According to DFT (LDA), ordered TaGe0.25Si1.75 [Pmm2, no. 25] (at the lattice parameters of W4GeSi7) has an electronic DOS in a window of about ±0.4 eV centered on the Fermi energy of 0.280 states/eV per atom.

At the SevenNet-l3i5 (machine-learned potential) level, chalcopyrite MgSb2Si shows a mean atomic volume of 31.1 Å³/atom.

At the DFT (PBEsol) level, MgS2SeSn2 [I4/mmm, no. 139] (remark: doubtful: the cell is unstable against strain in DFT) shows an elastic stiffness constant C11 of 101.9 GPa, an elastic stiffness constant C12 of 53.99 GPa, an elastic stiffness constant C13 of 23.07 GPa, an elastic stiffness constant C33 of 105.1 GPa and an elastic stiffness constant C44 of -26.71 GPa.

According to PET-OMat-S (machine-learned potential), As4Ta3Y4Zr [C2/m, no. 12] has a formation energy per atom of -0.86 eV per atom.

At the DFT (r2SCAN) level, alpha-zinc pyrovanadate (biaxially strained by +2% in the (001) plane) (remark: without LO-TO splitting) shows a top zone-centre optical mode of 971 cm-1.

At the MS1 level, BaLaSi2Zn2 [P-3m1, no. 164] (biaxially strained by +2% in the (0001) plane) shows a calculated VBM–CBM gap of 0.00 eV.

At the r2SCAN+D3(BJ) level, Fr2Cu2TiTe4 [C222] shows a mean electronic dielectric constant ε_∞ of 6.734 and a zero-frequency electronic refractive index (directional average) of 2.595.

According to DFT (r2SCAN), C3VZr2 [Immm, no. 71] (at the lattice parameters of Zr2TiC3) has an electronic DOS in a window of about ±0.2 eV centered on the Fermi energy of 0.368 states/eV per atom, a direction-averaged Drude plasma frequency of 4.209 eV and an orientation-averaged ρλ product of 13.52 10⁻¹⁶ Ω m².

At the DFT (LDA) level, ordered AlP0.25As0.5Sb0.25 [P-42m, no. 111] shows a min. optical phonon freq. at Γ (imag. as negative) of 81.70 cm-1.

At the r2SCAN+rVV10 level, AlBN2 [Pm, no. 6] (biaxially strained by +2.4% in the (100) plane) shows a mean atomic volume of 9.7 Å³/atom.

At the r2SCAN+D3(BJ) level, Pt3S4Se4Zr [P3m1, no. 156] shows a mean atomic volume of 21.3 Å³/atom.

According to PET-OMat-S (machine-learned potential), CInTi2Y [P4/mmm, no. 123] has a K_0 of 112 GPa.

According to DFT (r2SCAN), ordered InAl0.5Ga0.5S3 [P1, no. 1] (remark: without LO-TO splitting) has a top zone-centre optical mode of 490 cm-1.

At the r2SCAN+SOC level, Mg2Pd3Sb [P-3m1] shows a calculated VBM–CBM gap of 0.00 eV.

According to PET-OMat-S+D3(BJ) (machine-learned potential), ordered W0.75Mo0.25S0.5Se1.5 [P3m1, no. 156] (biaxially strained by +1.5% in the (0001) plane) (remark: without LO-TO splitting) has a top zone-centre optical mode of 411 cm-1.

According to hybrid DFT (HSE06), Sn3NO4F3 [R3] (at 10 GPa) has a min. optical phonon freq. at Γ (imag. as negative) of 58.89 cm-1.